Calculations on GeBiSb3Te7 (space group P3m1) with LDA yield an enthalpy of formation of -0.13 eV per atom.
Calculations on PbGe2SiO8 (space group C2) with PBEsol yield an enthalpy of formation of -1.65 eV per atom.